gallium zinc oxide (amorphous, 2 Ga per 1 Zn), Ga atom (bonded to 4 O and 1 H; to 4 O without the defect; 1.75 Å from the defect) at an O vacancy with one H 3.6 Å away (charge -1; as H on metal; the missing O was bonded to 2 Ga and 1 Zn; the metals nearest to the vacant site are Ga at 1.5 Å, Ga at 1.6 Å, Zn at 2.1 Å, Ga at 3.2 Å and Ga at 3.2 Å) | DFT (r2SCAN) (remark: such values missed their lab check; a learned potential made the glass; metals trap two of the electrons; includes a lasting rearrangement of the glass) | ⁷¹Ga quadrupole coupling constant (C_Q): -18.7 MHz | asymmetry parameter η of the electric field gradient tensor: 0.26
amorphous form of Ga2O3, Ga atom (neighbours O at 1.82, 1.84 and 1.88 Å; H at 1.58 Å; nearest metal Ga at 3.03 Å; 1.58 Å from the defect) at an O vacancy holding one H (charge +1; as H on metal; the missing O was bonded to 3 Ga; nearest metals Ga at 1.7 Å, Ga at 1.9 Å, Ga at 2.3 Å, Ga at 3.0 Å and Ga at 3.7 Å) | DFT (r2SCAN) (remark: such values missed their lab check; a learned potential made the glass) | ⁷¹Ga quadrupole coupling constant (C_Q): -11.3 MHz | asymmetry parameter η of the electric field gradient tensor: 0.71
gallium zinc oxide (amorphous, 1 Ga per 1 Zn), Ga atom (bonded to 4 O; 3.55 Å from the defect) (the higher in coupling of 2 such) at interstitial H (charge +1; as a hydroxyl; nearest metals Zn at 2.4 Å, Ga at 2.4 Å, Zn at 2.4 Å, Ga at 2.6 Å and Zn at 3.0 Å) | DFT (r2SCAN) (remark: such values missed their lab check; a learned potential made the glass) | ⁷¹Ga quadrupole coupling constant (C_Q): 24.4 MHz | asymmetry parameter η of the electric field gradient tensor: 0.47
gallium zinc oxide (amorphous, 5 Ga per 1 Zn), Ga atom (neighbours O at 1.92, 1.95, 2.06 and 2.09 Å; H at 1.54 Å; nearest metal Ga at 3.02 Å; 1.54 Å from the defect) at an O vacancy holding one H (charge -1; as H on metal; the missing O was bonded to 3 Ga; nearest metals Ga at 1.6 Å, Ga at 1.7 Å, Ga at 2.1 Å, Ga at 3.2 Å and Ga at 3.6 Å) | HSE06 on r²SCAN geometries (remark: such values missed their lab check; a learned potential made the glass; metals trap two of the electrons; the sign means little, as η is near 1) | ⁷¹Ga quadrupole coupling constant (C_Q): 22.4 MHz | asymmetry parameter η of the electric field gradient tensor: 0.97